Cu-Pt-In-Pb compound Cu5Pt5InPb in Pmmm, (1+1) SL | SOGGA | density of states within about 0.4 eV of the Fermi level 0.347 states/eV per atom